ScAuIn [No. 194] by r2SCAN+SOC (remark: doubtful: it includes the strain energy of another functional's geometry) -> formation energy -0.72 eV/atom
KSnH [Ama2], (100) surface, 14.0 Å film by SCAN (remark: doubtful: it includes the strain energy of another functional's geometry) -> surface energy 0.46 J/m2